DFT results

## LaPtSnH2 (space group P63/mmc)
r2SCAN results
field gradient Vzz (La): -3.15 ×10²¹ V/m²
field gradient's asymmetry (La): 0.00
quadrupole coupling size (La): 15.7 MHz
highest NQR line (La): 3.36 MHz
field gradient Vzz (Sn): 14.4 ×10²¹ V/m²
field gradient's asymmetry (Sn): 0.00

## AlPt2SrZn (space group I-4m2)
r2SCAN results
shear modulus: 28.1 GPa
Young's modulus: 77.1 GPa
Poisson ratio: 0.37
density: 9.59 g/cm³
hydrostatic bulk modulus: 98.2 GPa
universal anisotropy index: 0.39